Formula	System	Method	Remark	s-orbital spin population in the atom's PAW sphere [electrons]	Spin-up minus spin-down p occupancy of the atom's PAW sphere [electrons]
a-InGaZnO4 obtained at a quenching rate of 270 K ps⁻¹	O atom (neighbours Ga at 1.85 Å (which has 4 O), Zn at 2.23 Å (5 O), In at 2.23 Å (3 O), In at 2.25 Å (5 O); 4.51 Å from the defect) at an O vacancy holding one H (charge 0; as H on metal; the missing O was bonded to 1 In and 3 Zn; nearest metals Zn at 1.9 Å, Zn at 2.1 Å, Zn at 2.3 Å, In at 2.5 Å and Ga at 3.7 Å)	HSE06 on r²SCAN geometries	a learned potential made the glass; the structure isn't a minimum in HSE06; this form is never the stable one in HSE06	0.012	0.074